Within DFT-PBEsol, interstitial Fe in monoclinic HfO2 (P21/c) (charge +2, 2 unpaired electrons) (remark: sensitive to a small gap between the defect's levels) is found to have an on-site force constant of Fe (softest direction) of 7.5 eV/Å², an on-site force constant of Fe (intermediate direction) of 30.7 eV/Å² and an on-site force constant of Fe (stiffest direction) of 34.3 eV/Å².